Au6GdSi2 (space group P4/mmm, no. 123) by SevenNet-l3i5 (machine-learned potential) => lowest optical phonon at the zone centre (negative if imaginary) 28.81 cm⁻¹
BaYZn2Ga2 (space group P-3m1) by SevenNet-l3i5 (machine-learned potential) => bulk modulus 44 GPa
Co2Fe5 (space group C2/m, no. 12) by PBEsol+DMFT => largest lasting moment of a d shell in the paramagnet 2.000 μB, largest instantaneous moment of a d shell 2.451 μB
Au2S4SnZn (space group I-42m, no. 121) by GGA-PBEsol => reflectance at 589 nm 25.44 %, refractive index at 589 nm 2.874, extinction coefficient at 589 nm 0.641, refractive index at 193 nm 2.165, extinction coefficient at 193 nm 1.736
CsN4RbV2 (space group F-43m, no. 216), -3.6% (001) biaxial strain by PET-OMat-S (machine-learned potential) => energy relative to the unstrained cell 15.99 meV/atom, mean in-plane stress, positive in tension -3.885 GPa
Co2Si2Zr (space group I4/mmm, no. 139), -3% axial strain in the [100] direction by DFT-LDA => density of states within about 0.2 eV of the Fermi level 0.456 states/eV per atom, energy relative to the unstrained cell 10.13 meV/atom, uniaxial stress, positive in tension -8.195 GPa
rhombohedral Lu6MoO12 (space group R-3) by DFT-LDA => theoretical band gap 2.13 eV
CsSiS3 (space group P-1) by SCAN+rVV10 => mean electron mass 0.87 electron masses
AlHg2La (space group Fm-3m, no. 225) by PET-MAD-S 1.6 (machine-learned potential) (remark: without LO-TO splitting) => top optical phonon 148 cm⁻¹
K2NaBi (space group P63/mmc) by r²SCAN => bulk modulus 14 GPa
PbSe4Zn3 (space group R3m, no. 160) by r²SCAN => theoretical smallest direct gap 1.464 eV
krypton (Kr) (space group Fm-3m, no. 225) by rVV10 => volume 42.1 Å³ per atom